{"compound": "Ag2PbBeS4 (silver lead beryllium sulfide)", "space_group": "I-4", "system": "(110) surface plane", "method": "r2SCAN+rVV10", "work function Φ [eV]": 5.68}
{"compound": "Cu6Sn5", "space_group": "C2/c", "system": "(110) surface", "method": "RPBE", "work function Φ [eV]": 4.08}
{"compound": "V4SiC3(10-10) slab", "space_group": "P63/mmc", "method": "r²SCAN", "work function Φ [eV]": 4.19}
{"compound": "VGaAl2", "space_group": "I-4m2", "system": "(110) surface", "method": "r2SCAN+rVV10", "work function Φ [eV]": 4.14}
{"compound": "Ca3ZnO (calcium zinc oxide)", "space_group": "Pm-3m", "system": "(210) surface plane", "method": "r²SCAN", "work function Φ [eV]": 2.85}
{"compound": "Sc2Au2B3", "space_group": "P-3m1", "system": "(0001) surface", "method": "r²SCAN", "work function Φ [eV]": 5.05}
{"compound": "Y3Ni8Ge8 (yttrium nickel germanide)", "space_group": "I4/mmm", "system": "(107) surface plane, spin-unpolarized", "method": "r²SCAN", "work function Φ [eV]": 4.04}
{"compound": "Ba2La7As3S6", "space_group": "I4/mmm", "system": "(001) surface", "method": "r²SCAN", "work function Φ [eV]": 1.22}
{"compound": "TaIrSn", "space_group": "F-43m", "system": "(110) surface", "method": "r²SCAN", "work function Φ [eV]": 4.52}
{"compound": "EuPt2Si2 (europium platinum silicide)", "space_group": "I4/mmm", "system": "(100) surface plane", "method": "r²SCAN", "work function Φ [eV]": 3.90}
{"compound": "Sr2BeSb2 (strontium beryllium antimonide)", "space_group": "Pmmn", "system": "(012) surface plane", "method": "r2SCAN+rVV10", "work function Φ [eV]": 3.26}
{"compound": "CaYPd6B (calcium yttrium palladium boride)", "space_group": "F-43m", "system": "(110) surface plane", "method": "r²SCAN", "work function Φ [eV]": 3.93}
{"compound": "Be5Sb2Te4", "space_group": "I41/amd", "system": "(101) surface", "method": "r²SCAN", "work function Φ [eV]": 5.02}
{"compound": "BaCuSi", "space_group": "P63/mmc", "system": "(11-24) surface", "method": "r²SCAN", "work function Φ [eV]": 2.85}
{"compound": "intermetallic Sc2ZrRe3Os2(10-11) slab", "space_group": "R-3m", "method": "r²SCAN", "work function Φ [eV]": 3.80}
{"compound": "NbW2B (niobium tungsten boride)", "space_group": "Cmcm", "system": "(041) surface plane", "method": "GGA-PBEsol", "work function Φ [eV]": 4.48}